crystal; case; method; remark; average anion displacement during polarization switching, measured against the cations [Å]; average dynamical charge per anion along the switching path [e]
Pca21-phase HfO2 in which Zr fills adjacent cation planes normal to b in turn, on 75% of the cation sites; zero stress, Zr24Hf8O64 supercell, homogeneous switching via Pbcm with O atoms crossing the cation planes; r2SCAN+rVV10; -; 0.693; -2.03
Pca2₁ Hf0.5Zr0.5O2 with 3.12% Ca on cation sites, compensated by vacancies on 1.56% of O sites; uniform cation-plane-crossing switching path through Pbcm (oxygen crosses), (111) film, ε_biax = +1%, one quasirandom Zr16Hf15CaO63 cell; r2SCAN+rVV10; -; 0.722; -2.01
wurtzite AlN with La on 8.33% of the cation sites; (0001) film at +1% biaxial strain, one quasi-random Al44La4N48 cell, uniform polarization reversal through the layered hexagonal structure; r2SCAN+rVV10; -; 1.151; -2.99
polar orthorhombic (Pca21) HfO2 with Ca on 3.12% of the cation sites and compensating vacancies on 1.56% of the O sites; (111) film at -1% biaxial strain, one quasi-random Hf31CaO63 cell, uniform polarization reversal with the polar and spacer layers swapping roles; r2SCAN+rVV10; -; 0.559; -1.95
polar orthorhombic (Pca21) Hf0.5Zr0.5O2 with Y on 6.25% of the cation sites and compensating vacancies on 1.56% of the O sites; (111) film at -2% biaxial strain, one quasi-random Hf15Zr15Y2O63 cell, uniform polarization reversal with the polar and spacer layers swapping roles; r2SCAN+rVV10; -; 0.561; -1.97
Pca2₁ HfO2 with 3.12% Ni on cation sites, compensated by vacancies on 1.56% of O sites; all stresses relaxed to zero, one SQS model Hf31NiO63, homogeneous (not domain-wall) switching with polar and spacer layers swapped; r2SCAN+rVV10; -; 0.544; -1.95
Pca2₁ HfO2 with 3.12% Ba on cation sites, compensated by vacancies on 1.56% of O sites; all stresses relaxed to zero, one SQS model Hf31BaO63, homogeneous (not domain-wall) switching with polar and spacer layers swapped; r2SCAN+rVV10; -; 0.535; -1.94
Li-Ga co-doped wurtzite ZnO with 8.33% Li and 8.33% Ga on the cation sites; cell relaxed to zero stress, single Zn40Li4Ga4O48 SQS, all units switched together via the layered hexagonal phase; r2SCAN+rVV10; -; 1.217; -2.01
Pca2₁ Hf0.5Zr0.5O2 with 3.12% Mg on cation sites, compensated by vacancies on 1.56% of O sites; uniform cation-plane-crossing switching path through Pbcm (oxygen crosses), (111) film, ε_biax = +3%, one quasirandom Zr16Hf15MgO63 cell; r2SCAN+rVV10; -; 0.803; -2.01
polar orthorhombic Hf0.5Zr0.5O2 whose cation sites are 6.25% Y and 3.12% Ti, with 1.56% of the O sites vacant to compensate; all stresses relaxed to zero, one SQS model Zr15Hf14Y2TiO63, homogeneous (not domain-wall) switching with polar and spacer layers swapped; r2SCAN+rVV10; -; 0.529; -1.96
Hf0.5Zr0.5O2 in space group Pca2₁ (No. 29); uniform cation-plane-crossing switching path through Pbcm (oxygen crosses), (001) film, ε_biax = +2%, one quasirandom Hf16Zr16O64 cell; r2SCAN+rVV10; -; 0.723; -2.09
Pca2₁ ZrO2 with 6.25% Sc on cation sites, compensated by vacancies on 1.56% of O sites; uniform cation-plane-crossing switching path through Pbcm (oxygen crosses), (001) film, ε_biax = 0%, one quasirandom Zr30Sc2O63 cell; r2SCAN+rVV10; -; 0.710; -2.01
Mg-Nb co-doped wurtzite GaN with 33.3% Mg and 16.7% Nb on the cation sites; cell relaxed to zero stress, single Ga24Mg16Nb8N48 SQS, all units switched together via the layered hexagonal phase; r2SCAN+rVV10; -; 1.176; -3.06
Pca2₁ ZrO2 with 6.25% Lu on cation sites, compensated by vacancies on 1.56% of O sites; zero external stress, single Zr30Lu2O63 SQS cell, concerted ferroelectric switching via tetragonal geometry; r2SCAN+rVV10; -; 0.536; -1.97
Hf0.25Zr0.75O2 in space group Pca2₁ (No. 29); zero external stress, single Zr24Hf8O64 SQS cell, concerted ferroelectric switching via tetragonal geometry; r2SCAN+rVV10; -; 0.575; -1.96
Ta-doped polar orthorhombic (Pca2_1) HfO2 with Ta on 12.5% of the cation sites and compensating vacancies on 3.12% of the cation sites; all stresses relaxed to zero, one SQS model Hf27Ta4O64, homogeneous (not domain-wall) switching with polar and spacer layers swapped; r2SCAN+rVV10; -; 0.578; -1.94
Ge-substituted wurtzite Al0.67Sc0.33N (cation-site fraction 18.8%) with compensating cation vacancies (cation-site fraction 6.25%); cell relaxed to zero stress, single Al20Sc16Ge9N48 SQS, all units switched together via the layered hexagonal phase; r2SCAN+rVV10; -; 0.973; -3.06
polar orthorhombic (Pca21) ZrO2 with Ge on 6.25% of the cation sites, with the dopants filling adjacent cation planes in turn, normal to the polar phase's b axis; stress-free, Zr30Ge2O64 cell, uniform polarization reversal with oxygen crossing the cation planes, through Pbcm; r2SCAN+rVV10; -; 0.788; -2.04
Pca2₁ HfO2 with 6.25% Al on cation sites, compensated by vacancies on 1.56% of O sites; (111) layer under equibiaxial strain of -1%, one Hf30Al2O63 special quasi-random cell, domain-wall-free polarization reversal through the tetragonal phase; r2SCAN+rVV10; the tetragonal structure is distorted; 0.477; -1.95
polar orthorhombic (Pca21) Hf0.5Zr0.5O2 with Ce on 3.12% of the cation sites; zero stress, single Zr16Hf15CeO64 SQS, homogeneous polarization switching via Pbcm, O ions crossing the cation planes; r2SCAN+rVV10; -; 0.701; -2.04
Pca2₁ Hf0.5Zr0.5O2 with 6.25% La on cation sites, compensated by vacancies on 1.56% of O sites; uniform cation-plane-crossing switching path through Pbcm (oxygen crosses), (001) film, ε_biax = +3%, one quasirandom Hf15Zr15La2O63 cell; r2SCAN+rVV10; -; 0.775; -2.11
Pca2₁ ZrO2 with In on 3.12% and Ta on 3.12% of the cation sites; all stresses relaxed to zero, one SQS model Zr30InTaO64, homogeneous (not domain-wall) switching with polar and spacer layers swapped; r2SCAN+rVV10; -; 0.574; -1.97
wurtzite GaN containing 33.3 at.% indium relative to total cations; (0001) epitaxial film, biaxial strain of 0%, alloy modelled by one Ga32In16N48 SQS, spatially uniform P reversal passing through hexagonal BN-like layers; r2SCAN+rVV10; -; 1.310; -2.97
polar orthorhombic (Pca21) Hf0.5Zr0.5O2 with Sr on 3.12% of the cation sites and compensating vacancies on 1.56% of the O sites; stress-free, one quasi-random Zr16Hf15SrO63 cell, uniform polarization reversal through the tetragonal structure; r2SCAN+rVV10; -; 0.528; -1.96
Pca2₁ HfO2 with Gd on 6.25% and Nb on 6.25% of the cation sites; zero stress, single Hf28Gd2Nb2O64 SQS, homogeneous polarization switching via Pbcm, O ions crossing the cation planes; r2SCAN+rVV10; -; 0.692; -2.03
polar orthorhombic (Pca21) ZrO2 with Gd on 6.25% of the cation sites, Sc on 6.25% of the cation sites and compensating vacancies on 3.12% of the O sites; stress-free, one quasi-random Zr28Gd2Sc2O62 cell, uniform polarization reversal with oxygen crossing the cation planes, through Pbcm; r2SCAN+rVV10; a more distorted form of the stress-free polar phase is lower; 0.773; -2.00
polar orthorhombic (Pca21) HfO2 with Ce on 6.25% of the cation sites; (001) layer under equibiaxial strain of -1%, one Hf30Ce2O64 special quasi-random cell, domain-wall-free polarization reversal through the tetragonal phase; r2SCAN+rVV10; -; 0.571; -1.98
polar o-Hf0.5Zr0.5O2 co-doped with cation-site Gd (3.12%) and anion-site F (1.56%); zero stress, single Zr16Hf15GdO63F SQS, homogeneous polarization switching via Pbcm, O ions crossing the cation planes; r2SCAN+rVV10; -; 0.697; -2.00
Pca2₁ HfO2 with Sc on 12.5% and Nb on 12.5% of the cation sites; zero stress, single Hf24Sc4Nb4O64 SQS, homogeneous polarization switching via Pbcm, O ions crossing the cation planes; r2SCAN+rVV10; -; 0.683; -2.02
Pca2₁ ZrO2 with 3.12% Sr on cation sites, compensated by vacancies on 1.56% of O sites; uniform cation-plane-crossing switching path through Pbcm (oxygen crosses), (001) film, ε_biax = -1%, one quasirandom Zr31SrO63 cell; r2SCAN+rVV10; -; 0.683; -1.98
HfO2 (polar orthorhombic, Pca2_1) with Zr on 50% of cation sites, dopants filling adjacent cation planes in turn, the planes perpendicular to the orthorhombic c axis of the polar phase; Hf16Zr16O64 cell at zero stress, coherent polarization reversal in which polar layers become spacers and vice versa; r2SCAN+rVV10; -; 0.573; -1.96
wurtzite Al0.67Sc0.33N with Ca on 4.17% of the cation sites and O on 4.17% of the anion sites; stress-free, one quasi-random Al30Sc16Ca2N46O2 cell, uniform polarization reversal through the layered hexagonal structure; r2SCAN+rVV10; -; 0.988; -2.99